Compound  Space group  Method  Remark  Total magnetic moment per atom [μ_B/atom]
InBF4  Pnma  r²SCAN+rVV10  -  0.00
Mg2PtAg  Fm-3m  DFT (LDA)  -  0.00
ThAu<sub>2</sub>Cd  Fm-3m  DFT (r2SCAN)  -  0.00
ZrNbSnSb  P2<sub>1</sub>  DFT (r2SCAN)  -  0.00
CsInO<sub>2</sub>  I-42d  DFT (r2SCAN)  -  0.00
K<sub>2</sub>Li<sub>4</sub>O<sub>3</sub>  I4/mmm  DFT (r2SCAN)  -  0.00
Ba3Ag4S5  R-3m  r²SCAN+rVV10  -  0.00
KLi<sub>2</sub>TaTe<sub>4</sub>  I-42m  r²SCAN+rVV10  -  0.00
double perovskite Cs<sub>2</sub>NaBiCl<sub>6</sub>  -  vdW-DF3-opt2  -  0.00
AlOCl  Pmmn  DFT (r2SCAN)  -  0.00
ThSF<sub>2</sub>  Pmmn  DFT (r2SCAN)  -  0.00
Rh6AgGe3Sb  P-6m2  DFT (PBE)  -  0.00
Y<sub>2</sub>Ni<sub>2</sub>PbBi  P-4m2  DFT (r2SCAN)  -  0.00
NaIrS<sub>2</sub>  R-3m  DFT (r2SCAN)  -  0.00
HoPaAl<sub>4</sub>  P6/mmm  DFT (r2SCAN)  4f moments left out  0.00
CaPdH<sub>2</sub>  P4/mmm  DFT (r2SCAN)  -  0.00
CsLiSO<sub>4</sub>  Pnma  DFT (r2SCAN)  -  0.00
Fe2ErB2  I4/mmm, #139  DFT (r2SCAN)  4f moments left out  0.65
LiTl3Cl6  Fm-3m  r²SCAN+rVV10  -  0.00
ScW<sub>2</sub>B<sub>6</sub>  P6/mmm  DFT (r2SCAN)  -  0.00
Rh3ErB2  P6/mmm, #191  DFT (r2SCAN)  4f moments left out  0.00
Zr<sub>2</sub>Cu<sub>3</sub>Al<sub>10</sub>  P4/mmm  DFT (r2SCAN)  -  0.00
Rb<sub>2</sub>BaH<sub>4</sub>  I-42d  r²SCAN+rVV10  -  0.00
Tc<sub>2</sub>Al<sub>2</sub>GeSi  P4mm  DFT (r2SCAN)  -  0.00
WO3  Fd-3m  DFT (r2SCAN)  -  0.00
Cs<sub>7</sub>Li<sub>2</sub>Si<sub>2</sub>O<sub>8</sub>  P-1  DFT (PBE)  -  0.00
NaBa<sub>4</sub>B<sub>3</sub>N<sub>6</sub>  Im-3m  DFT (r2SCAN)  -  0.00
GdBrCl  P6<sub>3</sub>mc  r²SCAN+rVV10  -  0.00
TaPtSn  F-43m  DFT (r2SCAN)  -  0.28
Hf2CO2  P-3m1  DFT (r2SCAN)  -  0.00
elpasolite Cs<sub>2</sub>LiLaCl<sub>6</sub>  Fm-3m  r²SCAN+rVV10  -  0.00
NiBe<sub>4</sub>Al  R3m  DFT (r2SCAN)  -  0.00